PET-OMAD-S (machine-learned potential) gives Al5As4GaSb2 [P3m1] (remark: doubtful: the cell and its end members may not have kept one structure) a ΔH_mix relative to Ga3SbAs2 (P3m1) and Al3SbAs2 (P3m1) of 8.512 meV per atom.
r²SCAN+D3(BJ) predicts that Al3As4Ga3Sb2 [P3m1] (remark: doubtful: it includes the strain energy of another functional's geometry) has a ΔH_mix relative to Ga3SbAs2 (P3m1) and Al3SbAs2 (P3m1) of 3.443 meV per atom.